At the DFT (PBE) level, a neutral vacant gallium site in GaAs (P-3m1) (supercell size: 36 atoms, chemical potential limit: As-rich) shows a defect formation energy of 1.29 eV.
At the PBE+D3(BJ) level, a neutral Bi vacancy (next to 2 Se and 4 Te) in BiSbSeTe2 (P1) (30-atom cell, from the pure elements) (remark: doubtful) shows a defect formation energy of 2.22 eV.
According to r2SCAN+D3(BJ)-ATM, a neutral vacant yttrium site in MgYAg (P31m) (supercell size: 27 atoms, reference: pure elements) (remark: doubtful: it includes the strain energy of another functional's geometry) has a defect formation energy of 2.65 eV.
According to MACE-MPA-0+D3(BJ) (machine-learned potential), a neutral S vacancy (site 3 of 3) in Mo2S3Se (Pmn21) (24-atom cell, from the pure elements) has a defect formation energy of 3.15 eV.
At the DFT (PBE) level, neutral lithium in an interstitial position in pyrite-type PtP2 (supercell size: 24 atoms, chemical potential limit: Pt-rich) (remark: doubtful: it includes the strain energy of another functional's geometry) shows a defect formation energy of 2.06 eV.
At the PET-OMat-S (machine-learned potential) level, a neutral vacant selenium site (next to 3 V) in VNbSe4 (P-6m2) (supercell size: 24 atoms, reference: pure elements) (remark: doubtful: it includes the strain energy of another functional's geometry) shows a defect formation energy of 1.72 eV.
At the DFT-LDA level, a neutral N vacancy (next to 1 In and 5 Sc) in Sc3InN4 (Cmmm) (32-atom cell, from the pure elements) (remark: doubtful: it includes the strain energy of another functional's geometry) shows a defect formation energy of 4.06 eV.
At the PBEsol+D3(BJ) level, a neutral B vacancy in cristobalite-type BAsO4 (I-4) (30-atom cell, from the pure elements) (remark: doubtful: it includes the strain energy of another functional's geometry) shows a defect formation energy of 10.06 eV.
At the MACE-MPA-0 (machine-learned potential) level, neutral oxygen in an interstitial position in SnSiGe2 (P-4m2) (supercell size: 32 atoms, reference: pure elements) shows a defect formation energy of -2.37 eV.
At the DFT (PBEsol) level, a neutral vacant sodium site in NaLiAl2Se4 (C2221) (supercell size: 32 atoms, reference: pure elements) shows a defect formation energy of 3.02 eV.
According to PBE+D3(BJ), a neutral Se vacancy (6-fold site) in Sb2Se2Te (R3m) (35-atom cell, from the pure elements) has a defect formation energy of 1.91 eV.
At the DFT (r2SCAN) level, a neutral vacant indium site in CuPt-ordered InGaAs2 (supercell size: 28 atoms, reference: pure elements) (remark: doubtful: it includes the strain energy of another functional's geometry) shows a defect formation energy of 3.46 eV.
According to PBE+D3(BJ), a neutral vacant tellurium site in InTe (P63/mmc) (supercell size: 32 atoms, chemical potential limit: Te-rich) has a defect formation energy of 2.13 eV.
According to DFT (r2SCAN), a neutral vacant cadmium site in α-CdP2 (supercell size: 24 atoms, chemical potential limit: P-rich) has a defect formation energy of 2.37 eV.
At the DFT (PBE) level, a neutral vacant oxygen site (site 1 of 2) in YLuO3 (R32) (supercell size: 30 atoms, reference: pure elements) shows a defect formation energy of 6.62 eV.
At the SevenNet-l3i5 (machine-learned potential) level, a neutral vacant gallium site in InGaAlP3 (Cm) (supercell size: 36 atoms, reference: pure elements) shows a defect formation energy of 3.44 eV.